Computed values

Calculations on AuAgPb2 (space group Fm-3m) with DFT (PBEsol) yield an incompressibility of 68 GPa.

With PET-MAD-S 1.6 (machine-learned potential), we obtain for ordered Ge0.25Si0.75 (space group #115) an incompressibility of 83 GPa.

With DFT (PBEsol), we obtain for AuCu3-type Ga3Lu an incompressibility of 79 GPa.

With DFT-LDA, we obtain for ordered Ga0.2Al0.8P (space group #44) an incompressibility of 89 GPa.

Calculations on Bi2AuAg (space group #71) with MACE-MPA-0 (machine-learned potential) yield an incompressibility of 53 GPa.

Calculations on Ga3As2Sb (space group #156) with DFT-LDA yield an incompressibility of 66 GPa.

Calculations on GaIn2N3 (space group #156) with DFT (PBEsol) yield an incompressibility of 146 GPa.

With DFT (PBE), we obtain for Nb (space group #229) an incompressibility of 172 GPa. In the lab, Nb (Im-3m) shows a bulk modulus of 170.2 GPa (bcc).

With DFT-LDA, we obtain for ordered Na0.5Li0.5Cl (space group #123) an incompressibility of 35 GPa.

Calculations on K3Br2I (space group #187) with DFT (PBEsol) yield an incompressibility of 14 GPa.

With PET-OMat-S (machine-learned potential), we obtain for Be3NBi (space group Pmmm) an incompressibility of 94 GPa.

With MACE-MPA-0+D3(BJ) (machine-learned potential), we obtain for Al2TeSe (space group P3m1) an incompressibility of 27 GPa.